First-principles data

When gaseous NCl2Br (name: bromodichloroamine) is calculated with ωB97M-V//ωB97X-D3(BJ), the contribution of Br 4p atomic orbitals to the molecular orbital holding the excess electron in the highly stretched anion is 90 %, the contribution of N 2p atomic orbitals to the molecular orbital holding the excess electron in the highly stretched anion is 5 % and the root-mean-square radius of the extra electron's orbital in the much stretched anion is 1.5 Å.